A Zn atom (bonded to 3 O; 3.28 Å from the defect) at an O vacancy holding one H (charge -1; as H on metal; the missing O was bonded to 2 Ga and 1 Zn; nearest metals Ga at 2.0 Å, Ga at 2.2 Å, In at 2.6 Å, Zn at 2.6 Å and Ga at 3.3 Å) in amorphous InGaZnO4 with a low mass density of 5.24 g cm⁻³ was studied in LAK on r2SCAN geometries (remark: such values missed their lab check; a learned potential made the glass; it may ionize in a larger cell; metals trap two of the electrons, and in HSE06 such forms are almost never as stable as charge +1), where its ⁶⁷Zn quadrupole coupling constant (C_Q) equals 51.7 MHz.